Simulation summary

When TaW3Cu in P4/nmm is calculated with revTPSS, the volume is 15 Å³/atom.

We ran r²SCAN on RbAg3Au2 in Cmmm and found that its volume is 22 Å³/atom.